crystal  space group  theory  result
SrCa$_2$PbBr$_8$  P2/m, no. 10  r2SCAN+rVV10  hole mass m$_h$ at 16 degrees from [101] 0.66 mₑ; hole effective mass along b 1.5 mₑ; hole mass m$_h$ at 19 degrees from [10$\bar{1}$] 2.8 mₑ
NaPmSe$_2$  R$\bar{3}$m, no. 166  r2SCAN+rVV10  m$_h$* (ab plane) 1.3 mₑ; hole effective mass along c 0.82 mₑ
C$_{14}$H$_{10}$F$_2$N$_2$  P2$_1$/c, no. 14  r2SCAN+rVV10  a-axis hole mass m$_h$,a 1.6 mₑ; hole effective mass along b 6.9 mₑ; hole effective mass along c 21 mₑ
Li$_2$PbO$_3$  C2/c, no. 15  r2SCAN  hole effective mass at 8° from the c axis 1.9 mₑ; m* of holes at 8° from the normal to (100) 3.5 mₑ; hole effective mass along b 4.6 mₑ
Rb$_2$BrClF$_8$  Immm, no. 71  r2SCAN  a-axis hole mass m$_h$,a 3.7 mₑ; hole effective mass along b 5.0 mₑ
Rb4US5  I4  r2SCAN+rVV10  m$_h$* (ab plane) 8.0 mₑ; hole effective mass along c 11 mₑ
AgIrBr$_4$  C2/m, no. 12  r2SCAN+rVV10  hole effective mass along b 0.55 mₑ; hole eff. mass (2° from ab-plane normal) 0.99 mₑ; hole effective mass at 2 degrees from the crystallographic a direction 3.5 mₑ
Rb$_3$NaZn$_2$H$_8$  P$\bar{3}$m1, no. 164  r2SCAN  m$_h$* (ab plane) 4.5 mₑ; hole effective mass along c 0.69 mₑ
C$_{15}$H$_{14}$BrN$_3$O$_4$  P2$_1$, no. 4  r2SCAN+rVV10  hole effective mass along b 37 mₑ
Nb$_3$Se$_5$Cl$_7$  P2$_1$/m, no. 11  r2SCAN+rVV10  hole effective mass along b 1.2 mₑ; a-axis hole mass m$_h$,a 1.2 mₑ
Ra$_2$PuO$_2$(PO$_4$)$_2$  C2/m, no. 12  r2SCAN  hole effective mass along b 6.6 mₑ; hole eff. mass (27° from ab-plane normal) 10 mₑ
NaIrH$_2$Cl$_8$  C2/m, no. 12  r2SCAN+rVV10  hole effective mass along b 2.5 mₑ; hole effective mass along c 4.9 mₑ; effective mass of holes normal to the (100) plane 24 mₑ